Computed values

ωB97M-V//ωB97X-D3(BJ) run on dissociative electron attachment to gas-phase Rh(NH2)(OAc)2 producing Rh(OAc)2⁻ and NH2 (remark: not checked against measurements) finished: thermodynamic threshold energy at 0 K = 0.04 eV
PBEsol (partly with r2SCAN force constants) + T-matrix run on wurtzite BeO, Mg(Be), zero net charge (remark: not checked against measurements) finished: resonance frequency for phonon scattering = 6.3 THz